Relaxed structures from a DFT study of the ligand transfer O* + CH3COCl → O-CO(CH3)* + Cl*, which hands Cl to a top Hf atom (originally bonded to 6 O) on bare monoclinic HfO2(-111)

They can include metastable forms and reference structures, such as a clean host or a free molecule. Learned potentials proposed many of the starting structures, and made any amorphous part.

A slab (C2ClH3Hf36O73), relaxed in r2SCAN+rVV10 with the first 36 atoms held:
115
Lattice="11.8704 0 0 -4.9449 11.0328 0 0 0 25" pbc="T T F"
O 7.925 3.174 6
O 2.319 6.852 6
O -3.286 10.529 6
O 10.59 0.415 6.448
O 4.985 4.093 6.448
O -0.62 7.771 6.448
O 4.385 0.5 6.553
O -1.22 4.177 6.553
O 5.045 7.855 6.553
O 8.164 0.628 6.949
Hf 9.442 2.306 6.904
O 2.559 4.306 6.949
Hf 3.837 5.984 6.904
O -3.046 7.983 6.949
Hf -1.768 9.662 6.904
O 1.771 1.988 7.136
O 8.036 5.665 7.136
O 2.431 9.343 7.136
Hf 3.791 2.556 7.16
Hf -1.815 6.234 7.16
Hf 4.451 9.911 7.16
Hf 6.25 0.095 7.445
Hf 0.579 0.316 7.425
Hf 0.645 3.773 7.445
Hf 6.844 3.994 7.425
Hf 6.91 7.45 7.445
Hf 1.239 7.671 7.425
O 5.826 2.099 7.943
O 0.221 5.776 7.943
O 6.486 9.454 7.943
O -0.571 2.208 8.154
O 5.695 5.886 8.154
O 0.089 9.564 8.154
O 8.513 3.061 8.492
O 2.908 6.738 8.492
O -2.697 10.416 8.492
O 3.738 2.907 9.131
O -1.865 6.581 9.125
O 4.4 10.251 9.129
O 6.64 0.183 9.495
O 1.036 3.859 9.498
O 7.295 7.538 9.495
O 0.228 0.266 9.733
O 6.491 3.942 9.733
O 0.885 7.619 9.735
Hf 5.483 2.027 10.029
Hf -0.113 5.702 10.04
Hf 6.146 9.377 10.031
O 4.209 0.433 10.166
O -1.39 4.104 10.179
O 4.87 7.786 10.195
Hf -0.284 2.244 10.272
Hf 5.98 5.921 10.273
Hf 0.371 9.598 10.27
Hf 8.542 3.543 10.497
Hf 2.929 7.203 10.504
Hf -2.67 10.903 10.497
O 9.646 1.671 10.579
O 4.046 5.35 10.588
O -1.558 9.029 10.602
Hf 8.375 0.086 10.732
Hf -2.836 7.431 10.736
Hf 2.762 3.766 10.754
O 1.765 1.845 11.046
O 8.026 5.517 11.039
O 2.426 9.191 11.039
O 7.222 1.922 11.276
O 1.624 5.599 11.286
O -3.987 9.28 11.274
O 4.509 2.871 11.646
O -1.134 6.519 11.627
O 5.178 10.236 11.644
O -0.254 2.733 12.279
O 6.032 6.435 12.275
O 0.436 10.173 12.259
O 8.842 3.572 12.612
O 3.237 7.259 12.644
O -2.374 10.94 12.614
O 8.043 0.009 12.823
O 2.42 3.701 12.847
O -3.171 7.371 12.835
Hf 1.419 1.802 13.347
Hf 7.62 2.009 13.325
Hf 7.691 5.466 13.338
Hf 2.089 9.143 13.282
Hf -3.598 9.377 13.32
Hf 2.015 5.705 13.385
O 0.82 7.519 13.366
O 0.223 0.13 13.627
Hf 4.481 3.231 13.609
O 6.5 3.795 13.599
Hf -1.144 6.917 13.6
Hf 5.13 10.587 13.611
O 0.094 5.176 13.822
O 5.729 1.476 13.904
Hf -1.181 3.494 13.862
Hf 5.096 7.151 13.866
O 6.364 8.845 13.856
Hf -0.52 10.84 13.854
O 9.477 1.607 14.229
O 3.964 5.238 14.156
O -1.74 8.99 14.215
O 3.28 1.684 14.322
O -2.337 5.356 14.326
O 3.925 9.06 14.335
O 0.335 2.622 14.776
O 6.613 6.28 14.775
O 0.98 9.888 14.766
O 2.114 6.679 15.576
C 1.471 7.316 16.366
Cl -0.293 7.073 16.472
H 1.723 9.301 16.748
C 1.978 8.363 17.267
H 3.059 8.279 17.355
H 1.476 8.342 18.231

A slab (C2ClH3Hf36O73), relaxed in r2SCAN+rVV10 with the first 36 atoms held:
115
Lattice="11.8704 0 0 -4.9449 11.0328 0 0 0 25" pbc="T T F"
O 7.925 3.174 6
O 2.319 6.852 6
O -3.286 10.529 6
O 10.59 0.415 6.448
O 4.985 4.093 6.448
O -0.62 7.771 6.448
O 4.385 0.5 6.553
O -1.22 4.177 6.553
O 5.045 7.855 6.553
O 8.164 0.628 6.949
Hf 9.442 2.306 6.904
O 2.559 4.306 6.949
Hf 3.837 5.984 6.904
O -3.046 7.983 6.949
Hf -1.768 9.662 6.904
O 1.771 1.988 7.136
O 8.036 5.665 7.136
O 2.431 9.343 7.136
Hf 3.791 2.556 7.16
Hf -1.815 6.234 7.16
Hf 4.451 9.911 7.16
Hf 6.25 0.095 7.445
Hf 0.579 0.316 7.425
Hf 0.645 3.773 7.445
Hf 6.844 3.994 7.425
Hf 6.91 7.45 7.445
Hf 1.239 7.671 7.425
O 5.826 2.099 7.943
O 0.221 5.776 7.943
O 6.486 9.454 7.943
O -0.571 2.208 8.154
O 5.695 5.886 8.154
O 0.089 9.564 8.154
O 8.513 3.061 8.492
O 2.908 6.738 8.492
O -2.697 10.416 8.492
O 3.734 2.899 9.132
O -1.87 6.569 9.128
O 4.397 10.242 9.132
O 6.637 0.178 9.496
O 1.032 3.855 9.498
O 7.295 7.538 9.495
O 0.229 0.263 9.731
O 6.491 3.94 9.732
O 0.886 7.618 9.732
Hf 5.482 2.025 10.029
Hf -0.113 5.702 10.041
Hf 6.145 9.374 10.033
O 4.213 0.432 10.191
O -1.384 4.104 10.215
O 4.871 7.785 10.204
Hf -0.285 2.234 10.271
Hf 5.981 5.917 10.27
Hf 0.373 9.594 10.274
Hf 8.539 3.535 10.494
Hf 2.928 7.204 10.507
Hf -2.671 10.899 10.498
O 9.638 1.665 10.561
O 4.045 5.347 10.582
O -1.569 9.034 10.579
Hf 8.372 0.074 10.74
Hf -2.836 7.434 10.739
Hf 2.76 3.763 10.753
O 8.033 5.513 11.039
O 2.421 9.186 11.05
O 1.765 1.843 11.052
O 7.218 1.914 11.276
O 1.622 5.596 11.284
O -3.989 9.278 11.28
O 4.51 2.88 11.642
O -1.102 6.577 11.624
O 5.185 10.246 11.647
O -0.276 2.647 12.289
O 6.033 6.422 12.269
O 0.402 10.091 12.281
O 8.828 3.555 12.607
O 3.215 7.238 12.641
O -2.392 10.939 12.624
O -3.167 7.361 12.837
O 3.089 11.03 12.829
O 2.415 3.684 12.851
Hf 7.607 1.995 13.326
Hf 7.68 5.46 13.34
Hf 2.068 9.132 13.339
Hf -3.598 9.368 13.332
Hf 1.411 1.786 13.361
Hf 2.015 5.684 13.389
Hf 4.475 3.225 13.605
O 6.497 3.785 13.621
Hf -1.146 6.891 13.606
O 0.857 7.471 13.571
Hf 5.126 10.574 13.617
O 0.225 0.119 13.691
O 0.04 5.129 13.683
Hf -1.214 3.471 13.83
O 6.361 8.835 13.833
O 5.704 1.47 13.857
Hf 5.092 7.146 13.854
Hf -0.528 10.827 13.873
O 3.98 5.251 14.137
O 9.463 1.597 14.237
O -1.747 8.976 14.238
O 3.266 1.688 14.346
O -2.35 5.339 14.327
O 3.931 9.039 14.326
O 0.322 2.651 14.797
O 6.611 6.284 14.771
O 0.981 9.938 14.777
O 1.806 5.621 15.715
C 0.921 5.511 16.517
Cl -0.369 6.74 16.574
H 0.443 3.545 16.804
C 0.762 4.382 17.45
H 1.742 4.111 17.845
H 0.039 4.571 18.235

A slab (C2ClH3Hf36O73), relaxed in r2SCAN+rVV10 with the first 36 atoms held:
115
Lattice="11.8704 0 0 -4.9449 11.0328 0 0 0 25" pbc="T T F"
O 7.925 3.174 6
O 2.319 6.852 6
O -3.286 10.529 6
O 10.59 0.415 6.448
O 4.985 4.093 6.448
O -0.62 7.771 6.448
O 4.385 0.5 6.553
O -1.22 4.177 6.553
O 5.045 7.855 6.553
O 8.164 0.628 6.949
Hf 9.442 2.306 6.904
O 2.559 4.306 6.949
Hf 3.837 5.984 6.904
O -3.046 7.983 6.949
Hf -1.768 9.662 6.904
O 1.771 1.988 7.136
O 8.036 5.665 7.136
O 2.431 9.343 7.136
Hf 3.791 2.556 7.16
Hf -1.815 6.234 7.16
Hf 4.451 9.911 7.16
Hf 6.25 0.095 7.445
Hf 0.579 0.316 7.425
Hf 0.645 3.773 7.445
Hf 6.844 3.994 7.425
Hf 6.91 7.45 7.445
Hf 1.239 7.671 7.425
O 5.826 2.099 7.943
O 0.221 5.776 7.943
O 6.486 9.454 7.943
O -0.571 2.208 8.154
O 5.695 5.886 8.154
O 0.089 9.564 8.154
O 8.513 3.061 8.492
O 2.908 6.738 8.492
O -2.697 10.416 8.492
O 3.734 2.887 9.13
O -1.879 6.538 9.126
O 4.393 10.242 9.13
O 6.638 0.176 9.501
O 1.026 3.847 9.507
O 7.29 7.539 9.492
O 0.228 0.277 9.733
O 6.493 3.938 9.73
O 0.887 7.613 9.726
Hf 5.485 2.024 10.029
Hf -0.106 5.7 10.041
Hf 6.139 9.38 10.03
O 4.227 0.426 10.214
O 4.868 7.788 10.211
Hf -0.303 2.245 10.336
O -1.376 4.1 10.282
Hf 5.985 5.921 10.265
Hf 0.378 9.586 10.274
Hf 8.536 3.529 10.498
Hf 2.923 7.196 10.52
O -1.579 9.036 10.528
Hf -2.669 10.876 10.46
O 9.626 1.669 10.56
O 4.049 5.349 10.566
Hf 8.367 0.065 10.746
Hf 2.772 3.787 10.738
Hf -2.842 7.445 10.724
O 1.78 1.831 11.043
O 8.032 5.507 11.039
O 2.422 9.173 11.044
O 7.227 1.922 11.286
O 1.616 5.587 11.29
O -3.99 9.299 11.264
O 4.521 2.887 11.629
O -1.072 6.648 11.595
O 5.191 10.265 11.638
O 6.016 6.433 12.255
O 0.371 9.982 12.301
O -0.277 2.533 12.405
O -2.388 10.938 12.587
O 8.848 3.56 12.655
O 3.163 7.212 12.658
O 2.427 3.644 12.812
O -3.183 7.393 12.791
O 3.044 10.987 12.816
Hf 1.507 1.688 13.178
Hf 7.612 1.96 13.333
Hf 7.64 5.481 13.328
Hf -3.606 9.366 13.331
Hf 1.971 5.605 13.448
Hf 2.07 9.081 13.359
Hf 4.492 3.22 13.595
O 6.502 3.771 13.585
O -0.041 5.072 13.576
Hf -1.147 6.91 13.564
Hf 5.132 10.57 13.608
O 0.268 0.14 13.764
O 5.708 1.449 13.84
Hf 5.06 7.143 13.847
O 0.876 7.396 13.769
O 6.367 8.83 13.8
Hf -1.358 3.545 13.943
Hf -0.509 10.794 13.891
O 9.504 1.505 14.115
O 4 5.239 14.101
O -2.381 5.452 14.233
O -1.751 8.987 14.222
O 3.273 1.663 14.317
O 3.936 9.026 14.313
O 6.584 6.293 14.758
O 1 9.937 14.786
O 0.671 2.777 14.877
O 1.79 4.625 15.453
C 1.307 3.516 15.746
Cl 9.99 3.486 16.339
H 2.083 2.055 17.028
C 1.464 2.952 17.111
H 0.484 2.646 17.477
H 1.93 3.668 17.78

A slab (C2ClH3Hf36O73), relaxed in r2SCAN+rVV10 with the first 36 atoms held:
115
Lattice="11.8704 0 0 -4.9449 11.0328 0 0 0 25" pbc="T T F"
O 7.925 3.174 6
O 2.319 6.852 6
O -3.286 10.529 6
O 10.59 0.415 6.448
O 4.985 4.093 6.448
O -0.62 7.771 6.448
O 4.385 0.5 6.553
O -1.22 4.177 6.553
O 5.045 7.855 6.553
O 8.164 0.628 6.949
Hf 9.442 2.306 6.904
O 2.559 4.306 6.949
Hf 3.837 5.984 6.904
O -3.046 7.983 6.949
Hf -1.768 9.662 6.904
O 1.771 1.988 7.136
O 8.036 5.665 7.136
O 2.431 9.343 7.136
Hf 3.791 2.556 7.16
Hf -1.815 6.234 7.16
Hf 4.451 9.911 7.16
Hf 6.25 0.095 7.445
Hf 0.579 0.316 7.425
Hf 0.645 3.773 7.445
Hf 6.844 3.994 7.425
Hf 6.91 7.45 7.445
Hf 1.239 7.671 7.425
O 5.826 2.099 7.943
O 0.221 5.776 7.943
O 6.486 9.454 7.943
O -0.571 2.208 8.154
O 5.695 5.886 8.154
O 0.089 9.564 8.154
O 8.513 3.061 8.492
O 2.908 6.738 8.492
O -2.697 10.416 8.492
O 3.74 2.912 9.119
O -1.865 6.574 9.13
O 4.398 10.277 9.123
O 6.64 0.181 9.496
O 1.031 3.857 9.499
O 7.304 7.539 9.493
O 0.232 0.276 9.737
O 6.488 3.947 9.73
O 0.892 7.628 9.732
Hf 5.502 2.024 10.037
Hf -0.118 5.704 10.029
Hf 6.143 9.385 10.021
O 4.869 7.786 10.139
O 4.213 0.428 10.16
O -1.391 4.108 10.207
Hf -0.296 2.259 10.306
Hf 5.989 5.93 10.279
Hf 0.378 9.605 10.274
Hf 8.518 3.533 10.502
Hf 2.94 7.236 10.498
Hf -2.663 10.878 10.472
O 9.662 1.676 10.604
O 4.057 5.357 10.617
O -1.56 9.03 10.584
Hf 2.778 3.779 10.716
Hf -2.842 7.436 10.741
Hf 8.359 0.102 10.755
O 1.771 1.834 11.049
O 8.036 5.518 11.043
O 2.423 9.208 11.05
O 7.235 1.933 11.278
O 1.619 5.608 11.27
O -3.977 9.281 11.266
O 4.453 2.824 11.607
O -1.073 6.573 11.641
O 5.124 10.179 11.61
O -0.189 2.808 12.346
O 6.061 6.558 12.254
O 0.425 10.132 12.278
O 8.898 3.578 12.621
O 3.235 7.261 12.605
O -2.327 10.958 12.606
O 2.433 3.688 12.819
O -3.169 7.4 12.823
O 8.035 0.049 12.86
Hf 1.544 1.708 13.191
O 6.432 3.865 13.217
O 0.213 0.165 13.289
Hf 7.667 5.491 13.346
Hf 2.01 5.685 13.32
Hf 2.104 9.162 13.335
Hf -3.583 9.383 13.327
Hf 7.651 2.054 13.446
Hf 4.496 3.279 13.553
Hf -1.108 6.96 13.596
O 0.904 7.479 13.61
Hf 5.163 10.593 13.552
Hf -1.304 3.536 13.843
O 5.736 1.549 13.884
O 0.136 5.116 13.931
Hf 5.084 7.197 13.855
O 6.424 8.89 13.947
Hf -0.477 10.871 13.883
O 9.725 1.532 14.05
O 3.886 5.305 14.188
O -2.288 5.438 14.229
O -1.693 8.986 14.19
O 3.31 1.722 14.263
O 3.953 9.039 14.297
O 6.563 6.257 14.76
O 1.026 9.977 14.77
O 0.371 2.518 14.935
Cl 8.128 3.237 15.659
O 1.169 0.637 15.781
C 0.453 1.619 15.912
H 10.439 1.889 16.842
C -0.374 1.902 17.122
H -0.155 2.904 17.496
H -0.184 1.163 17.896

A slab (C2ClH3Hf36O73), relaxed in r2SCAN+rVV10 with the first 36 atoms held:
115
Lattice="11.8704 0 0 -4.9449 11.0328 0 0 0 25" pbc="T T F"
O 7.925 3.174 6
O 2.319 6.852 6
O -3.286 10.529 6
O 10.59 0.415 6.448
O 4.985 4.093 6.448
O -0.62 7.771 6.448
O 4.385 0.5 6.553
O -1.22 4.177 6.553
O 5.045 7.855 6.553
O 8.164 0.628 6.949
Hf 9.442 2.306 6.904
O 2.559 4.306 6.949
Hf 3.837 5.984 6.904
O -3.046 7.983 6.949
Hf -1.768 9.662 6.904
O 1.771 1.988 7.136
O 8.036 5.665 7.136
O 2.431 9.343 7.136
Hf 3.791 2.556 7.16
Hf -1.815 6.234 7.16
Hf 4.451 9.911 7.16
Hf 6.25 0.095 7.445
Hf 0.579 0.316 7.425
Hf 0.645 3.773 7.445
Hf 6.844 3.994 7.425
Hf 6.91 7.45 7.445
Hf 1.239 7.671 7.425
O 5.826 2.099 7.943
O 0.221 5.776 7.943
O 6.486 9.454 7.943
O -0.571 2.208 8.154
O 5.695 5.886 8.154
O 0.089 9.564 8.154
O 8.513 3.061 8.492
O 2.908 6.738 8.492
O -2.697 10.416 8.492
O 3.734 2.887 9.13
O -1.879 6.538 9.126
O 4.393 10.243 9.131
O 6.638 0.176 9.501
O 1.026 3.847 9.506
O 7.29 7.539 9.492
O 0.228 0.276 9.733
O 6.493 3.938 9.73
O 0.887 7.613 9.726
Hf 5.485 2.024 10.029
Hf -0.106 5.7 10.041
Hf 6.139 9.38 10.03
O 4.227 0.426 10.214
O 4.867 7.789 10.211
Hf -0.303 2.245 10.336
O -1.376 4.1 10.283
Hf 5.985 5.921 10.265
Hf 0.378 9.586 10.274
Hf 8.536 3.529 10.498
Hf 2.923 7.196 10.52
O -1.579 9.036 10.528
Hf -2.669 10.876 10.46
O 9.626 1.669 10.56
O 4.049 5.349 10.566
Hf 8.367 0.065 10.746
Hf 2.772 3.787 10.738
Hf -2.842 7.444 10.724
O 1.78 1.831 11.043
O 8.032 5.506 11.039
O 2.423 9.173 11.044
O 7.227 1.922 11.286
O 1.616 5.586 11.29
O -3.99 9.299 11.265
O 4.521 2.887 11.629
O -1.073 6.649 11.595
O 5.191 10.265 11.638
O 6.017 6.433 12.255
O 0.371 9.981 12.301
O -0.277 2.533 12.405
O -2.388 10.938 12.587
O 8.848 3.56 12.656
O 3.163 7.212 12.657
O 2.427 3.644 12.812
O -3.183 7.393 12.791
O 3.043 10.987 12.816
Hf 1.506 1.688 13.179
Hf 7.612 1.96 13.333
Hf 7.639 5.481 13.328
Hf -3.607 9.366 13.331
Hf 1.971 5.605 13.448
Hf 2.07 9.081 13.359
Hf 4.492 3.22 13.595
O 6.502 3.772 13.586
O -0.041 5.073 13.576
Hf -1.147 6.909 13.564
Hf 5.132 10.57 13.608
O 0.268 0.14 13.764
O 5.708 1.45 13.84
Hf 5.059 7.143 13.847
O 0.876 7.396 13.77
O 6.366 8.83 13.8
Hf -1.358 3.545 13.943
Hf -0.509 10.793 13.892
O 9.504 1.505 14.116
O 3.999 5.239 14.101
O -2.381 5.452 14.232
O -1.752 8.987 14.222
O 3.273 1.663 14.317
O 3.936 9.026 14.313
O 6.583 6.293 14.758
O 1 9.937 14.786
O 0.672 2.777 14.877
O 1.788 4.625 15.453
C 1.306 3.516 15.747
Cl 9.994 3.49 16.34
H 2.121 2.079 17.029
C 1.467 2.952 17.111
H 0.496 2.608 17.467
H 1.902 3.681 17.788
